formula & symmetry & functional & result \\
\hline
GdHS2 & P21/m & LDA & attenuation length at a wavelength of 30.4 nm from time-dependent DFT 33.7 nm; attenuation length at a wavelength of 58.4 nm from time-dependent DFT 20.2 nm; TDDFT reflectance at 30.4 nm 0.56 %; TDDFT reflectance at 58.4 nm 4.5 %; absorption length ratio L$_{abs}$(30.4 nm)/L$_{abs}$(58.4 nm) 1.7 \\
LiBaCl3 & Pm-3m & LDA & attenuation length at a wavelength of 30.4 nm from time-dependent DFT 92.8 nm; attenuation length at a wavelength of 58.4 nm from time-dependent DFT 6.8 nm; TDDFT reflectance at 30.4 nm 0.57 %; TDDFT reflectance at 58.4 nm 18.7 %; absorption length ratio L$_{abs}$(30.4 nm)/L$_{abs}$(58.4 nm) 13.6 \\
monoclinic BeK$_2$SiS$_4$ & C2 & LDA & attenuation length at a wavelength of 30.4 nm from time-dependent DFT 94.8 nm; attenuation length at a wavelength of 58.4 nm from time-dependent DFT 17.2 nm; TDDFT reflectance at 30.4 nm 0.39 %; TDDFT reflectance at 58.4 nm 4.0 %; absorption length ratio L$_{abs}$(30.4 nm)/L$_{abs}$(58.4 nm) 5.5 \\
orthorhombic magnesium osmium boride MgOsB$_4$ & Cmmm & LDA & attenuation length at a wavelength of 30.4 nm from time-dependent DFT 36.7 nm; attenuation length at a wavelength of 58.4 nm from time-dependent DFT 9.1 nm; TDDFT reflectance at 30.4 nm 0.90 %; TDDFT reflectance at 58.4 nm 27.6 % \\
hexagonal osmium boride Os$_2$B$_3$ & P6$_3$/mmc & r2SCAN & attenuation length at a wavelength of 30.4 nm from time-dependent DFT 23.3 nm; attenuation length at a wavelength of 58.4 nm from time-dependent DFT 4.8 nm; TDDFT reflectance at 30.4 nm 1.77 %; TDDFT reflectance at 58.4 nm 43.9 % \\
hexagonal manganese osmium carbide Mn$_2$Os$_7$C & P$\bar{6}$m2 & r2SCAN & attenuation length at a wavelength of 30.4 nm from time-dependent DFT 21.9 nm; attenuation length at a wavelength of 58.4 nm from time-dependent DFT 3.7 nm; TDDFT reflectance at 30.4 nm 1.47 %; TDDFT reflectance at 58.4 nm 40.2 % \\
EuCl2 & Fm-3m & LDA & attenuation length at a wavelength of 30.4 nm from time-dependent DFT 37.3 nm; attenuation length at a wavelength of 58.4 nm from time-dependent DFT 15.7 nm; TDDFT reflectance at 30.4 nm 0.70 %; TDDFT reflectance at 58.4 nm 2.7 %; absorption length ratio L$_{abs}$(30.4 nm)/L$_{abs}$(58.4 nm) 2.4 \\
PuIr2B2C & I4/mmm & LDA & attenuation length at a wavelength of 30.4 nm from time-dependent DFT 15.2 nm; attenuation length at a wavelength of 58.4 nm from time-dependent DFT 6.3 nm; TDDFT reflectance at 30.4 nm 2.23 %; TDDFT reflectance at 58.4 nm 17.5 % \\
cubic perovskite MgKCl$_3$ & - & r2SCAN & attenuation length at a wavelength of 30.4 nm from time-dependent DFT 111.5 nm; attenuation length at a wavelength of 58.4 nm from time-dependent DFT 11.7 nm; TDDFT reflectance at 30.4 nm 0.47 %; TDDFT reflectance at 58.4 nm 6.7 %; absorption length ratio L$_{abs}$(30.4 nm)/L$_{abs}$(58.4 nm) 9.5 \\
rhombohedral LiPCl$_6$ & R$\bar{3}$ & LDA & attenuation length at a wavelength of 30.4 nm from time-dependent DFT 304.3 nm; attenuation length at a wavelength of 58.4 nm from time-dependent DFT 9.9 nm; TDDFT reflectance at 30.4 nm 0.43 %; TDDFT reflectance at 58.4 nm 12.3 %; absorption length ratio L$_{abs}$(30.4 nm)/L$_{abs}$(58.4 nm) 30.8 \\
Cs2SiCl6 & Fm-3m & LDA & attenuation length at a wavelength of 30.4 nm from time-dependent DFT 182.1 nm; attenuation length at a wavelength of 58.4 nm from time-dependent DFT 10.2 nm; TDDFT reflectance at 30.4 nm 0.41 %; TDDFT reflectance at 58.4 nm 13.1 %; absorption length ratio L$_{abs}$(30.4 nm)/L$_{abs}$(58.4 nm) 17.9 \\
cubic niobium ruthenium carbide NbRu$_3$C & Pm$\bar{3}$m & r2SCAN & attenuation length at a wavelength of 30.4 nm from time-dependent DFT 9.6 nm; attenuation length at a wavelength of 58.4 nm from time-dependent DFT 5.0 nm; TDDFT reflectance at 30.4 nm 3.37 %; TDDFT reflectance at 58.4 nm 32.9 % \\
orthorhombic AlHS$_2$ & Pna2$_1$ & LDA & attenuation length at a wavelength of 30.4 nm from time-dependent DFT 385.2 nm; attenuation length at a wavelength of 58.4 nm from time-dependent DFT 23.9 nm; TDDFT reflectance at 30.4 nm 0.18 %; TDDFT reflectance at 58.4 nm 6.6 %; absorption length ratio L$_{abs}$(30.4 nm)/L$_{abs}$(58.4 nm) 16.1 \\
orthorhombic Rh$_3$Tc$_4$B$_2$C$_2$ & Fmmm & LDA & attenuation length at a wavelength of 30.4 nm from time-dependent DFT 12.4 nm; attenuation length at a wavelength of 58.4 nm from time-dependent DFT 5.1 nm; TDDFT reflectance at 30.4 nm 1.23 %; TDDFT reflectance at 58.4 nm 26.4 % \\
Li3AlICl5 & R3 & LDA & attenuation length at a wavelength of 30.4 nm from time-dependent DFT 447.4 nm; attenuation length at a wavelength of 58.4 nm from time-dependent DFT 17.4 nm; TDDFT reflectance at 30.4 nm 0.16 %; TDDFT reflectance at 58.4 nm 4.8 %; absorption length ratio L$_{abs}$(30.4 nm)/L$_{abs}$(58.4 nm) 25.7 \\
tetragonal tantalum platinum silicide TaPt$_5$Si & P4/mmm & LDA & attenuation length at a wavelength of 30.4 nm from time-dependent DFT 8.3 nm; attenuation length at a wavelength of 58.4 nm from time-dependent DFT 5.5 nm; TDDFT reflectance at 30.4 nm 3.01 %; TDDFT reflectance at 58.4 nm 21.8 % \\
trigonal Re$_3$B$_2$C & P3m1 & LDA & attenuation length at a wavelength of 30.4 nm from time-dependent DFT 38.8 nm; attenuation length at a wavelength of 58.4 nm from time-dependent DFT 4.8 nm; TDDFT reflectance at 30.4 nm 0.59 %; TDDFT reflectance at 58.4 nm 41.2 % \\
Os2AlSi & Pmma & LDA & attenuation length at a wavelength of 30.4 nm from time-dependent DFT 31.7 nm; attenuation length at a wavelength of 58.4 nm from time-dependent DFT 6.9 nm; TDDFT reflectance at 30.4 nm 0.90 %; TDDFT reflectance at 58.4 nm 37.6 % \\
LiS4Cl & C2 & LDA & attenuation length at a wavelength of 30.4 nm from time-dependent DFT 410.4 nm; attenuation length at a wavelength of 58.4 nm from time-dependent DFT 18.0 nm; TDDFT reflectance at 30.4 nm 0.17 %; TDDFT reflectance at 58.4 nm 6.2 %; absorption length ratio L$_{abs}$(30.4 nm)/L$_{abs}$(58.4 nm) 22.8 \\
zinc-blende AlAs & F$\bar{4}$3m & LDA & attenuation length at a wavelength of 30.4 nm from time-dependent DFT 167.5 nm; attenuation length at a wavelength of 58.4 nm from time-dependent DFT 68.2 nm; TDDFT reflectance at 30.4 nm 0.09 %; TDDFT reflectance at 58.4 nm 3.2 %; absorption length ratio L$_{abs}$(30.4 nm)/L$_{abs}$(58.4 nm) 2.5 \\
orthorhombic HCl & Cmc2$_1$ & LDA & attenuation length at a wavelength of 30.4 nm from time-dependent DFT 353.6 nm; attenuation length at a wavelength of 58.4 nm from time-dependent DFT 12.8 nm; TDDFT reflectance at 30.4 nm 0.23 %; TDDFT reflectance at 58.4 nm 6.0 %; absorption length ratio L$_{abs}$(30.4 nm)/L$_{abs}$(58.4 nm) 27.6 \\
TaWRh2Si2 & P21/m & LDA & attenuation length at a wavelength of 30.4 nm from time-dependent DFT 10.5 nm; attenuation length at a wavelength of 58.4 nm from time-dependent DFT 7.4 nm; TDDFT reflectance at 30.4 nm 1.38 %; TDDFT reflectance at 58.4 nm 30.2 % \\
tetragonal potassium lanthanum sulfide KLaS$_4$ & P4/nbm & LDA & attenuation length at a wavelength of 30.4 nm from time-dependent DFT 72.2 nm; attenuation length at a wavelength of 58.4 nm from time-dependent DFT 12.2 nm; TDDFT reflectance at 30.4 nm 0.61 %; TDDFT reflectance at 58.4 nm 5.8 %; absorption length ratio L$_{abs}$(30.4 nm)/L$_{abs}$(58.4 nm) 5.9 \\
rhombohedral ordered Hf$_{0.2}$Ti$_{0.8}$N & R$\bar{3}$m & LDA & attenuation length at a wavelength of 30.4 nm from time-dependent DFT 7.4 nm; attenuation length at a wavelength of 58.4 nm from time-dependent DFT 5.5 nm; TDDFT reflectance at 30.4 nm 2.63 %; TDDFT reflectance at 58.4 nm 22.8 % \\
tetragonal lithium beryllium arsenide LiBeAs & P4/nmm & LDA & attenuation length at a wavelength of 30.4 nm from time-dependent DFT 147.4 nm; attenuation length at a wavelength of 58.4 nm from time-dependent DFT 42.5 nm; TDDFT reflectance at 30.4 nm 0.08 %; TDDFT reflectance at 58.4 nm 4.7 %; absorption length ratio L$_{abs}$(30.4 nm)/L$_{abs}$(58.4 nm) 3.5 \\
tetragonal cesium lithium sulfide CsLiS & P4/nmm & LDA & attenuation length at a wavelength of 30.4 nm from time-dependent DFT 154.5 nm; attenuation length at a wavelength of 58.4 nm from time-dependent DFT 13.8 nm; TDDFT reflectance at 30.4 nm 0.29 %; TDDFT reflectance at 58.4 nm 7.2 %; absorption length ratio L$_{abs}$(30.4 nm)/L$_{abs}$(58.4 nm) 11.2 \\